First-principles data

Compound  Space group  Method  Result
SrNi2Sn  P6_3/mmc  DFT-r2SCAN  Sr 4d PDOS at E_F (states/eV/Sr atom) 0.28; Ni 3d PDOS at E_F (states/eV/Ni atom) 0.65; Sn 5s PDOS at E_F (states/eV/Sn atom) 0.022; Sn 5p PDOS at E_F (states/eV/Sn atom) 0.46
AcPtGeO6  P312  DFT-r2SCAN  Pt 5d PDOS at E_F (states/eV/Pt atom) 0.79; Ac 6d PDOS at E_F (states/eV/Ac atom) 0.030; Ac 5f PDOS at E_F (states/eV/Ac atom) 0.026; Ge 4s PDOS at E_F (states/eV/Ge atom) 0.005; Ge 4p PDOS at E_F (states/eV/Ge atom) 0.015; O 2p PDOS at E_F (states/eV/O atom) 0.21
SrIrPt  Imma  DFT-r2SCAN  Sr 4d PDOS at E_F (states/eV/Sr atom) 0.10; Ir 5d PDOS at E_F (states/eV/Ir atom) 0.92; Pt 5d PDOS at E_F (states/eV/Pt atom) 0.34
Ca3Al8  Immm  DFT-r2SCAN  Ca 3d PDOS at E_F (states/eV/Ca atom) 0.40; Al 3p PDOS at E_F (states/eV/Al atom) 0.28